Simulation summary

When RaRb4As2 (space group Pnma) is calculated with r2SCAN+rVV10, the mass density is 3.93 g/cm^3, the energy relative to competing phases is 39 meV/atom and the cohesive energy of the solid is 2.17 eV atom⁻¹.

We ran DFT-PBE on TaTi2 (space group I4/mmm) and found that its mean atomic volume is 17.6 Å^3/atom.